| compound | space group | functional | average distance from the Te site to its first coordination shell [Å] |
|---|---|---|---|
| FeCo2Te4 | C2/m | PBE | 2.596 |